Computed values

Calculations on an N atom (in C10H31N5Ta; bonded to H, 2 C and Ta) of reacted Ta(NMe2)5 (turned into C10H31N5Ta (with H from the slab, on O)) on hydroxylated anatase TiO2(001), with 4.7 terminal OH per nm² (coverage 0.78 per nm²) with r²SCAN ΔSCF on r²SCAN+rVV10 geometries (remark: its lab check passed, but had no case like this; the real surface's full reconstruction is left out; other products may be lower) yield a core-level N 1s binding energy (from the vacuum level of the adsorbate-free surface, calibrated to one measured line) of 404.93 eV. With r²SCAN ΔSCF on r²SCAN+rVV10 geometries, we obtain for a surface N atom (bonded to 2 H, and to O of the adsorbate; donating an H bond to N; 0.6 Å above the adsorbate-free surface's top heavy atom) beside reacted O3 (split into H2NO (with NH2 from the slab, with no bond to the surface) and O2 (on Si)) on NH2- and NH-covered beta-phase Si3N4(10-10) (4.5 and 4.5 per nm², respectively) (coverage 0.76 per nm²) (remark: its lab check passed, but had no case like this; other products may be lower; less sure, as electrons probably drifted into a level that the hole pulls down) a core-level N 1s binding energy (from the vacuum level of the adsorbate-free surface, calibrated to one measured line) of 405.14 eV, a core-level N 1s binding-energy shift (relative to the substrate's own line) of 3.80 eV and a final-state (screening) part of the N 1s shift (relative to the substrate's own line) of 0.39 eV. With r²SCAN ΔSCF on HSE06 geometries, we obtain for an added N atom (bonded to 1 Si at 1.67 Å and 2 Hf at 2.10 Å; 0.3 Å into the monoclinic HfO2 from the interface) at an O vacancy with added N (charge -1; 0.3 Å into the monoclinic HfO2 from the interface) in a stack of monoclinic HfO2(001) on amorphous SiO2 (remark: atoms' shifts narrowly missed their lab check; one small model of the interface) a core-level N 1s binding energy (from the valence band maximum of monoclinic HfO2, calibrated to one measured line) of 393.25 eV. Calculations on a surface N atom (bonded to 2 Ta, and to C of the adsorbate; 0.8 Å above the adsorbate-free surface's top heavy atom) beside reacted CF (split into C (on N and Ta) and F (on Ta)) on distorted cubic TaN(100) without adsorbates (coverage 0.65 per nm²) with RPBE ΔSCF on r²SCAN+rVV10 geometries (remark: its lab check passed, but had no case like this; the thin slab distorts; the surface is metastable, as it has a lower form; the slab is probably too thin, so it may be 0.4 eV off; other products may be lower) yield a core-level N 1s binding energy (from the Fermi level, calibrated to one measured line) of 397.32 eV and a core-level N 1s binding-energy shift (relative to the substrate's own line) of -1.13 eV. Calculations on a surface N atom (bonded to 3 Ga, and to Al of the adsorbate; 0.2 Å above the adsorbate-free surface's top heavy atom; one of 2 alike) beside reacted AlMe2Cl (split into CH3AlCl (on Ga and N) and CH3 (on Ga)) on bare GaN(10-10) (coverage 1.01 per nm²) with r²SCAN ΔSCF on r²SCAN+rVV10 geometries (remark: its lab check passed, but had no case like this; other products may be lower) yield a core-level N 1s binding energy (from the vacuum level of the adsorbate-free surface, calibrated to one measured line) of 401.64 eV, a core-level N 1s binding-energy shift (relative to the substrate's own line) of -0.15 eV, an initial-state part of the N 1s shift (relative to the substrate's own line) of -0.23 eV and a final-state (screening) part of the N 1s shift (relative to the substrate's own line) of 0.08 eV. With HSE06 ΔSCF on r²SCAN+rVV10 geometries, we obtain for an N atom (in C6H19AlN3; bonded to 2 C and Al) of reacted Al(NMe2)3 (turned into C6H19AlN3 (with H from the slab, on Hf and O)) on amorphous HfO2 with 6.7 OH groups/nm² (coverage 0.84 per nm²) (remark: its lab check passed, but had no case like this; one small patch, and a learned potential made the glass; other products may be lower) a core-level N 1s binding energy (from the vacuum level of the adsorbate-free surface, calibrated to one measured line) of 403.28 eV. Calculations on a surface N atom (bonded to 2 H and Al, and to Al of the adsorbate; donating 2 H bonds to N; 0.2 Å above the adsorbate-free surface's top heavy atom) beside intact adsorbed AlMe2Cl on (NH2 + H)/AlN(10-10) (one Al-NH2 bond per top Al, one N-H bond per top N) (coverage 1.08 per nm²) with r²SCAN ΔSCF on r²SCAN+rVV10 geometries (remark: its lab check passed, but had no case like this) yield a core-level N 1s binding energy (from the vacuum level of the adsorbate-free surface, calibrated to one measured line) of 402.67 eV, a core-level N 1s binding-energy shift (relative to the substrate's own line) of 1.80 eV, an initial-state part of the N 1s shift (relative to the substrate's own line) of 0.90 eV and a final-state (screening) part of the N 1s shift (relative to the substrate's own line) of 0.90 eV. Calculations on an N atom (bonded to 4 Ta at 2.06 to 2.38 Å and 1 La at 2.48 Å; bonded to the added La; in the electrode's outer plane) at La on Ta's site (0.8 Å outside the electrode's outer plane) in a stack of TaN(001)/a-Al2O3/TaN(001) stack with 4.8 extra O atoms per nm² with r²SCAN ΔSCF (remark: atoms' shifts narrowly missed their lab check; one small model of the interface; the stack has a lower, rebuilt form; includes a wider rearrangement of the stack; atoms move off their sites) yield a core-level N 1s binding energy (from the Fermi level, calibrated to one measured line) of 396.97 eV and a core-level N 1s binding-energy shift (relative to the mean line inside the electrode without the defect) of -1.18 eV. Calculations on an N atom (bonded to 6 Ti at 2.07 to 2.12 Å; 3.0 Å from the defect's centre; 2.1 Å into the electrode from the electrode's outer plane against the amorphous HfO2) at an N vacancy (4.2 Å into the electrode from the electrode's outer plane against the amorphous HfO2) in a stack of amorphous HfO2 and amorphous SiO2 between TiN(001) electrodes with 1.7 more O per nm² with LAK ΔSCF on r²SCAN geometries (remark: atoms' shifts narrowly missed their lab check; one small model of the interface; the stack has a lower, rebuilt form) yield a core-level N 1s binding energy (from the Fermi level, calibrated to one measured line) of 397.27 eV and a core-level N 1s binding-energy shift (relative to the mean line inside the electrode without the defect) of 0.15 eV. With RPBE ΔSCF on r²SCAN+rVV10 geometries, we obtain for an N atom (bonded to 2 H and C, and to Ti of the surface) of intact adsorbed MeNH2 on clean TiN(100) surface (coverage 0.86 per nm²) (remark: its lab check passed, but had no case like this) a core-level N 1s binding energy (from the Fermi level, calibrated to one measured line) of 400.82 eV and a core-level N 1s binding-energy shift (relative to the substrate's own line) of 3.60 eV. With PBEsol ΔSCF on r²SCAN+rVV10 geometries, we obtain for an N atom (in C2H6N; bonded to 2 C, and to 2 Au of the surface) of the adsorbed product of the step SiMe3(NMe2) → SiMe3* + NMe2* on uncovered (111) face of gold (coverage 0.86 per nm²) (remark: its lab check passed, but had no case like this; the real surface's full reconstruction is left out; the product may have lower forms) a core-level N 1s binding energy (from the Fermi level, calibrated to one measured line) of 397.64 eV. Calculations on an N atom (in a molecule with no bond to the surface; bonded to 2 C) of intact adsorbed 1,2,4-triazole on Si(100)-(2×1):H,OH with one of each on every dimer and all OH along the same edge of the row (coverage 0.85 per nm²) with PBEsol ΔSCF on r²SCAN+rVV10 geometries (remark: the surface is metastable, as it has a lower form) yield a core-level N 1s binding energy (from the vacuum level of the adsorbate-free surface, calibrated to one measured line) of 403.82 eV. Calculations on an N atom (in C12H29N3Ta; bonded to 2 C and Ta, and to Ga of the surface) of the adsorbed product of the step O-H* + Ta(NtBu)(NEt2)3 → O-Ta(NtBu)(NEt2)2* + HNEt2 on amorphous InGaZnO4 with 6.9 OH per nm² (coverage 0.86 per nm²) with HSE06 ΔSCF on r²SCAN+rVV10 geometries (remark: its lab check passed, but had no case like this; one small patch, and a learned potential made the glass; the surface is metastable, as it has a lower form; the product may have lower forms) yield a core-level N 1s binding energy (from the vacuum level of the adsorbate-free surface, calibrated to one measured line) of 403.43 eV. With r²SCAN ΔSCF on r²SCAN+rVV10 geometries, we obtain for an N atom (bonded to 3 C and Al) of intact adsorbed AlH3(NMe3) on uncovered (110) face of molybdenum (coverage 0.89 per nm²) (remark: its lab check passed, but had no case like this; at best metastable, as a reacted form is lower; the hole is probably overscreened in this small cell) a core-level N 1s binding energy (from the Fermi level, calibrated to one measured line) of 402.11 eV. With PBEsol ΔSCF on r²SCAN+rVV10 geometries, we obtain for an N atom (bonded to 2 C and Zr; one of 3 alike) of intact adsorbed Zr(NMe2)4 on low-cristobalite SiO2(101) with surface fluorine at an areal density of 4.9 nm⁻² (coverage 0.61 per nm²) (remark: its lab check passed, but had no case like this; at best metastable, as a reacted form is lower) a core-level N 1s binding energy (from the vacuum level of the adsorbate-free surface, calibrated to one measured line) of 403.68 eV. With PBEsol ΔSCF on r²SCAN+rVV10 geometries, we obtain for an N atom (in C2H6N; bonded to 2 C, and to 2 Ir of the surface) of the adsorbed product of the step Ti(NMe2)4 → Ti(NMe2)3* + NMe2* on uncovered (111) face of iridium (coverage 0.98 per nm²) (remark: its lab check passed, but had no case like this; the product may have lower forms) a core-level N 1s binding energy (from the Fermi level, calibrated to one measured line) of 398.91 eV.